- ordered CoAgSi1.5Ge0.5 in Pm: LDA (VWN) (remark: doubtful: it includes the strain energy of another functional's geometry) energy of mixing from CoAgSi2 and CoAgGe2 in the Pmc21 structure -2.842 meV/atom